Simulation summary

r²SCAN predicts that Ni4InSb [C2/m] (on the lattice of Ni4AgSb) has a D(E) averaged from about 0.2 eV below to about 0.2 eV above E_F of 0.622 states/eV per atom.